First-principles data

Within r2SCAN, GaTi3N2 (P63/mmc) is found to have a r2SCAN resistivity of a square wire of width 8 nm at 300 K, including any spin-orbit correction of 92.0 μΩ cm, a τ_Drude (300 K, r2SCAN, SOC-corrected where applicable) of 8.4 fs, an electron-phonon resistivity at 77 K in the Ziman approximation of 5.25 μΩ cm, a Drude plasma frequency from r2SCAN, SOC-corrected where applicable of 2.77 eV, a (1/ρ)(dρ/dT) of the phonon-limited resistivity at 300 K in r2SCAN with any SOC correction of 0.463 % per K and a r2SCAN electrical resistivity anisotropy ratio (max/min, including any SOC correction) of 1.10.
Within r2SCAN, Sc₃Mg₂Pd₃ (P6₃/mcm) is found to have a r2SCAN resistivity of a square wire of width 8 nm at 300 K, including any spin-orbit correction of 75.3 μΩ cm, a τ_Drude (300 K, r2SCAN, SOC-corrected where applicable) of 7.8 fs, a phonon contribution to the resistivity at 77 K from Ziman's formula with the r2SCAN functional and any spin-orbit coupling (SOC) correction of 13.12 μΩ cm, a Drude plasma frequency from r2SCAN, SOC-corrected where applicable of 2.95 eV, a phonon-limited TCR at 300 K of 0.354 % per K and a r2SCAN electrical resistivity anisotropy ratio (max/min, including any SOC correction) of 1.31.